Calculated properties

a substitutional silicon defect (Si_C) near the SiO₂-on-SiC interface (4H polytype, (11̄00) plane) (4H-SiC region, 2.1 Å from interface no. 2, 4 Si in the site's first coordination shell) was studied in HISS (remark: one site in one model; includes a wider rearrangement of the stack; its rebonding leaves an atom further out short of a bond; not converged with the cell's size; its depth differs with its charge; the same calculation in HSE06 missed its lab check), where its transition level above valence band of 4H-SiC (+4/+2) equals 0.37 eV.